| Compound | Symmetry | Theory | Result |
|---|---|---|---|
| Ga2C4As2N2H16Se7 | C2/c | r2SCAN+rVV10 | D_calc 3.29 g cm⁻³; energy relative to the most stable decomposition products 19 meV/atom; atomisation energy per atom 3.60 eV atom⁻¹ |
| SrCuO₂(O₂) | P1̄, triclinic | r2SCAN+U | D_calc 4.49 g cm⁻³; energy relative to the most stable decomposition products 61 meV/atom |